Task: estimate the rev-vdW-DF2 result for the reaction Ni(CH2CHCH2)(Cp)* → Ni(CH2CHCH2)* + (Cp)* on Al/Ni-terminated NiAl(110) precovered with 2.1 CH3CH(CH2)CH3 per nm² (0.94 nm² cell) (remark: DFT didn't follow the whole path).
Answer: Ni–C distance in the transition state, breaking bond 2.01 Å, TS imaginary mode frequency with a frozen slab (absolute value) 86 cm⁻¹, q_Bader(ads) at the TS -0.17 e and zero-point energy contribution to the forward activation barrier -0.05 eV